Simulation summary

When calcium indium arsenide (Ca2In3As3) (space group P4mm) (-0.5% uniaxial strain parallel to [110]) is calculated with GGA-PBEsol, the a-axis length is 4.419 Å, the lattice parameter c is 9.438 Å, the calculated density is 5.851 g/cm3, the mean nearest-neighbour (NN) spacing is 2.967 Å, the smallest first-neighbour distance of calcium is 3.007 Å and the maximum first-shell Ca–neighbour separation r_max is 3.591 Å. When AlGa6P3As4 (space group R3m) (biaxially strained by +2% in the (0001) plane) is calculated with GGA-PBEsol, the a-axis length is 4.015 Å, the lattice parameter c is 66.93 Å, the calculated density is 4.468 g/cm3, the mean nearest-neighbour (NN) spacing is 2.411 Å, the smallest first-neighbour distance of gallium is 2.358 Å and the maximum first-shell Ga–neighbour separation r_max is 2.458 Å. We ran GGA-PBE on strontium calcium ruthenium oxide (SrCaRu2O6) (space group I-42m) (biaxially strained by -2.4% in the (001) plane) and found that its a-axis length is 5.357 Å, its lattice parameter c is 8.150 Å, its calculated density is 6.046 g/cm3, its mean nearest-neighbour (NN) spacing is 2.078 Å, its smallest first-neighbour distance of strontium is 2.546 Å and its maximum first-shell Sr–neighbour separation r_max is 2.679 Å. We ran DFT-LDA on europium germanide (EuGe2) (space group P6/mmm) and found that its a-axis length is 4.281 Å, its lattice parameter c is 4.024 Å, its calculated density is 7.728 g/cm3, its mean nearest-neighbour (NN) spacing is 2.710 Å, its smallest first-neighbour distance of europium is 3.187 Å and its maximum first-shell Eu–neighbour separation r_max is 3.187 Å. When EuGe2 (hexagonal, EuGe2 type, P-3m1) is measured, the density is 6.67 g/cm³ (pycnometry). When zirconium sulfide (ZrS) (space group P4/nmm) (biaxially strained by -0.75% in the (001) plane) is calculated with DFT-LDA, the a-axis length is 3.533 Å, the lattice parameter c is 5.397 Å, the calculated density is 6.078 g/cm3, the mean nearest-neighbour (NN) spacing is 2.567 Å, the smallest first-neighbour distance of zirconium is 2.567 Å and the maximum first-shell Zr–neighbour separation r_max is 2.752 Å. When unstrained ZrS (tetragonal, P4/nmm) is measured, a = 3.55, c = 6.31 Å. When manganese boride (MnB2) (space group P6/mmm) (biaxially strained by -0.8% in the (0001) plane) is calculated with GGA-PBEsol, the a-axis length is 2.964 Å, the lattice parameter c is 2.903 Å, the calculated density is 5.755 g/cm3, the mean nearest-neighbour (NN) spacing is 1.889 Å, the smallest first-neighbour distance of manganese is 2.244 Å and the maximum first-shell Mn–neighbour separation r_max is 2.244 Å. In the lab, unstrained MnB2 (hexagonal, P6/mmm) shows a = 3.009, c = 3.037 Å and a density of 5.3 g/cm³ (298 K). We ran GGA-PBEsol on IrCuAl4 (space group P4/mmm) and found that its a-axis length is 4.295 Å, its lattice parameter c is 5.415 Å, its calculated density is 6.046 g/cm3 and its mean nearest-neighbour (NN) spacing is 2.538 Å. When Sc2In3GaN6 (space group P4mm) is calculated with GGA-PBE, the a-axis length is 3.249 Å, the lattice parameter c is 13.76 Å, the calculated density is 6.724 g/cm3 and the mean nearest-neighbour (NN) spacing is 2.214 Å. We ran GGA-PBE on the La-Co-Ga compound La2CoGa7 (space group P-4m2) and found that its a-axis length is 4.295 Å and its lattice parameter c is 10.73 Å. We ran r²SCAN on niobium tin oxide (Nb2SnO6) (space group P-3m1) (under 4 GPa) and found that its a-axis length is 3.604 Å, its lattice parameter c is 8.931 Å, its calculated density is 6.621 g/cm3, its mean nearest-neighbour (NN) spacing is 2.054 Å, its smallest first-neighbour distance of tin is 2.376 Å and its maximum first-shell Sn–neighbour separation r_max is 2.376 Å. When tantalum chromium nitride (TaCrN2) (space group P-6m2) (under 6 GPa) is calculated with r²SCAN, the a-axis length is 2.849 Å, the lattice parameter c is 5.405 Å, the calculated density is 11.40 g/cm3, the mean nearest-neighbour (NN) spacing is 2.104 Å and the mean bond length between the Cr site and its 6 nearest neighbours is 2.079 Å. When magnesium zinc cadmium oxide (MgZn3Cd2O6) (space group Cm) is calculated with GGA-PBE, the a-axis length is 12.49 Å, the unit-cell parameter b is 3.396 Å, the lattice parameter c is 8.031 Å, the calculated density is 5.443 g/cm3, the mean nearest-neighbour (NN) spacing is 2.034 Å and the cell angle beta (conventional cell) is 104.2 deg. When lithium hafnium tungsten oxide (Li2HfWO6) (space group R3) (-4.5% uniaxial strain parallel to [0001]) is calculated with GGA-PBE, the a-axis length is 5.282 Å, the lattice parameter c is 13.31 Å, the calculated density is 7.312 g/cm3, the mean nearest-neighbour (NN) spacing is 1.961 Å, the smallest first-neighbour distance of lithium is 2.012 Å and the maximum first-shell Li–neighbour separation r_max is 2.252 Å. When Hf2Ti2VN5 (space group I4/mmm) is calculated with GGA-PBEsol, the a-axis length is 3.064 Å, the lattice parameter c is 21.55 Å, the calculated density is 9.421 g/cm3, the mean nearest-neighbour (NN) spacing is 2.073 Å, the smallest first-neighbour distance of titanium is 1.985 Å and the maximum first-shell Ti–neighbour separation r_max is 2.266 Å. When the Ag-Cu-Al compound Ag3Cu4Al3 (space group P3m1) (biaxially strained by +1.5% in the (0001) plane) is calculated with r²SCAN, the a-axis length is 2.843 Å, the lattice parameter c is 20.93 Å, the calculated density is 7.463 g/cm3, the mean nearest-neighbour (NN) spacing is 2.611 Å, the smallest first-neighbour distance of silver is 2.726 Å and the maximum first-shell Ag–neighbour separation r_max is 2.843 Å. We ran GGA-PBE on magnesium chromium selenide (MgCr2Se4) (space group Fd-3m) (under 5 GPa) and found that its a-axis length is 10.53 Å, its calculated density is 5.059 g/cm3, its mean nearest-neighbour (NN) spacing is 2.504 Å and its mean bond length between the Se site and its 4 nearest neighbours is 2.508 Å.